DFT results

Q: What does r²SCAN give for cubic AlAs4B3 (P-43m)?
A: The mixing energy relative to BAs and AlAs in the F-43m structure is 223.9 meV per atom.